When bis(acetylacetonato)dicarbonylruthenium adsorbed on pristine Co(0001) (slab cell with a surface area of 1.47 nm²) is calculated with r²SCAN+rVV10 (remark: crowded by its periodic images; the adsorbed molecule has a nearly broken bond), the nearest-neighbour distance from the molecule's C to surface Co is 1.96 Å, the nearest-neighbour distance from the molecule's Ru to surface Co is 2.59 Å, the nearest-neighbour distance from the molecule's O to surface Co is 2.04 Å, the maximum Ru-O bond strain in the molecule on adsorption is 110 % and the Bader charge of the adsorbate is -2.01 e.